First-principles data

r2SCAN predicts that cleavage fracture on (01-12) planes in Bi in R-3m (in the A7 form) (remark: this method missed its lab check; may depend on the slab's thickness; leaves out plastic flow and lattice trapping) has an ideally brittle (Griffith) mode I toughness, minimised over crack front orientation of 0.143 MPa m^0.5 and a maximum Griffith mode-I fracture toughness over crack-front directions of 0.152 MPa m^0.5.
r2SCAN predicts that cleavage fracture on (110) planes in GaAs in F-43m (remark: this method missed its lab check; leaves out plastic flow and lattice trapping) has an ideally brittle (Griffith) mode I toughness, minimised over crack front orientation of 0.405 MPa m^0.5 and a maximum Griffith mode-I fracture toughness over crack-front directions of 0.434 MPa m^0.5.
r2SCAN predicts that cleavage on the (110) plane of TiC in Fm-3m (remark: this method missed its lab check; leaves out plastic flow and lattice trapping) has an ideally brittle (Griffith) mode I toughness, minimised over crack front orientation of 1.65 MPa m^0.5 and a maximum Griffith mode-I fracture toughness over crack-front directions of 1.67 MPa m^0.5.
r2SCAN gives cleavage fracture on (100) planes in CoSi2 in Fm-3m (isostructural with calcium fluoride) (remark: this method missed its lab check; r2SCAN probably overstates the clean faces' magnetism; leaves out plastic flow and lattice trapping) an ideally brittle (Griffith) mode I toughness, minimised over crack front orientation of 1.03 MPa m^0.5 and a maximum Griffith mode-I fracture toughness over crack-front directions of 1.06 MPa m^0.5.
r2SCAN gives cleavage fracture on (110) planes in TiN in Fm-3m (remark: this method missed its lab check; r2SCAN probably overstates the clean faces' magnetism; leaves out plastic flow and lattice trapping) an ideally brittle (Griffith) mode I toughness, minimised over crack front orientation of 1.52 MPa m^0.5 and a maximum Griffith mode-I fracture toughness over crack-front directions of 1.57 MPa m^0.5.
r2SCAN predicts that cleavage on the (101) plane of NiSi in Pnma (MnP-type structure, axes b < a < c) (remark: this method missed its lab check; leaves out plastic flow and lattice trapping) has an ideally brittle (Griffith) mode I toughness, minimised over crack front orientation of 0.99 MPa m^0.5 and a maximum Griffith mode-I fracture toughness over crack-front directions of 1.04 MPa m^0.5.
r2SCAN predicts that cleavage fracture on (110) planes in LiF in Fm-3m (remark: this method missed its lab check; leaves out plastic flow and lattice trapping) has an ideally brittle (Griffith) mode I toughness, minimised over crack front orientation of 0.456 MPa m^0.5 and a maximum Griffith mode-I fracture toughness over crack-front directions of 0.478 MPa m^0.5.
r2SCAN predicts that cleavage fracture on (100) planes in HfO2 in P21/c (isostructural with baddeleyite, unique axis b, β = 100°, axis convention a < b < c) (remark: this method missed its lab check; leaves out plastic flow and lattice trapping) has an ideally brittle (Griffith) mode I toughness, minimised over crack front orientation of 1.07 MPa m^0.5 and a maximum Griffith mode-I fracture toughness over crack-front directions of 1.15 MPa m^0.5.
r2SCAN predicts that cleavage on the (111) plane of BaF2 in Fm-3m (fluorite-type structure) (remark: this method missed its lab check; leaves out plastic flow and lattice trapping) has a critical mode-I stress intensity factor from the Griffith criterion of 0.228 MPa m^0.5.
r2SCAN predicts that cleavage on the (001) plane of MoSi2 in I4/mmm (C11b structure) (remark: this method missed its lab check; leaves out plastic flow and lattice trapping) has an ideally brittle (Griffith) mode I toughness, minimised over crack front orientation of 1.57 MPa m^0.5 and a maximum Griffith mode-I fracture toughness over crack-front directions of 1.58 MPa m^0.5.
r2SCAN predicts that cleavage fracture on (-111) planes in Ga2O3 in C2/m (beta gallium oxide structure type, a axis longest, b axis shortest, beta = 104 deg) (remark: this method missed its lab check; leaves out plastic flow and lattice trapping) has an ideally brittle (Griffith) mode I toughness, minimised over crack front orientation of 0.83 MPa m^0.5 and a maximum Griffith mode-I fracture toughness over crack-front directions of 0.87 MPa m^0.5.
r2SCAN predicts that cleavage fracture on (110) planes in WSi2 in I4/mmm (in the C11b form) (remark: this method missed its lab check; leaves out plastic flow and lattice trapping) has an ideally brittle (Griffith) mode I toughness, minimised over crack front orientation of 1.50 MPa m^0.5 and a maximum Griffith mode-I fracture toughness over crack-front directions of 1.57 MPa m^0.5.
r2SCAN predicts that cleavage on the (110) plane of RuSi in Pm-3m (remark: this method missed its lab check; leaves out plastic flow and lattice trapping) has an ideally brittle (Griffith) mode I toughness, minimised over crack front orientation of 1.01 MPa m^0.5 and a maximum Griffith mode-I fracture toughness over crack-front directions of 1.08 MPa m^0.5.
r2SCAN gives cleavage fracture on (100) planes in Pt2Si in I4/mmm (remark: this method missed its lab check; leaves out plastic flow and lattice trapping) an ideally brittle (Griffith) mode I toughness, minimised over crack front orientation of 0.82 MPa m^0.5 and a maximum Griffith mode-I fracture toughness over crack-front directions of 0.94 MPa m^0.5.
r2SCAN gives cleavage fracture on (11-22) planes in TaN in P-6m2 (WC-type) (remark: this method missed its lab check; leaves out plastic flow and lattice trapping) an ideally brittle (Griffith) mode I toughness, minimised over crack front orientation of 2.08 MPa m^0.5 and a maximum Griffith mode-I fracture toughness over crack-front directions of 2.16 MPa m^0.5.
r2SCAN predicts that cleavage fracture on (10-11) planes in SiC in P63mc (4H-type stacking) (remark: this method missed its lab check; may depend on the slab's thickness; leaves out plastic flow and lattice trapping) has an ideally brittle (Griffith) mode I toughness, minimised over crack front orientation of 1.79 MPa m^0.5 and a maximum Griffith mode-I fracture toughness over crack-front directions of 1.81 MPa m^0.5.
r2SCAN predicts that cleavage on the (110) plane of TaAl3 in I4/mmm (D022 structure) (remark: this method missed its lab check; leaves out plastic flow and lattice trapping) has an ideally brittle (Griffith) mode I toughness, minimised over crack front orientation of 0.98 MPa m^0.5 and a maximum Griffith mode-I fracture toughness over crack-front directions of 1.03 MPa m^0.5.
r2SCAN gives cleavage fracture on (100) planes in HfN in Fm-3m (remark: this method missed its lab check; leaves out plastic flow and lattice trapping) an ideally brittle (Griffith) mode I toughness, minimised over crack front orientation of 1.28 MPa m^0.5 and a maximum Griffith mode-I fracture toughness over crack-front directions of 1.30 MPa m^0.5.
r2SCAN predicts that cleavage fracture on (100) planes in RhAl in Pm-3m (remark: this method missed its lab check; r2SCAN probably overstates the clean faces' magnetism; leaves out plastic flow and lattice trapping) has a critical mode-I stress intensity factor from the Griffith criterion of 1.26 MPa m^0.5.
r2SCAN gives cleavage fracture on (11-20) planes in GaN in P63mc (wurtzite phase) (remark: this method missed its lab check; leaves out plastic flow and lattice trapping) an ideally brittle (Griffith) mode I toughness, minimised over crack front orientation of 1.08 MPa m^0.5 and a maximum Griffith mode-I fracture toughness over crack-front directions of 1.10 MPa m^0.5.
r2SCAN predicts that cleavage fracture on (0001) planes in La2O3 in P-3m1 (A-type structure) (remark: this method missed its lab check; leaves out plastic flow and lattice trapping) has an ideally brittle (Griffith) mode I toughness, minimised over crack front orientation of 0.428 MPa m^0.5 and a maximum Griffith mode-I fracture toughness over crack-front directions of 0.446 MPa m^0.5.
r2SCAN gives cleavage fracture on (310) planes in NiAl in Pm-3m (remark: this method missed its lab check; r2SCAN probably overstates the clean faces' magnetism; leaves out plastic flow and lattice trapping) an ideally brittle (Griffith) mode I toughness, minimised over crack front orientation of 0.99 MPa m^0.5 and a maximum Griffith mode-I fracture toughness over crack-front directions of 1.06 MPa m^0.5.
r2SCAN gives cleavage fracture on (001) planes in NbAl3 in I4/mmm (D0_22 structure) (remark: this method missed its lab check; may depend on the slab's thickness; leaves out plastic flow and lattice trapping) an ideally brittle (Griffith) mode I toughness, minimised over crack front orientation of 1.12 MPa m^0.5 and a maximum Griffith mode-I fracture toughness over crack-front directions of 1.13 MPa m^0.5.
r2SCAN gives cleavage fracture on (0001) planes in MoP in P-6m2 (WC-type) (remark: this method missed its lab check; leaves out plastic flow and lattice trapping) a critical mode-I stress intensity factor from the Griffith criterion of 1.50 MPa m^0.5.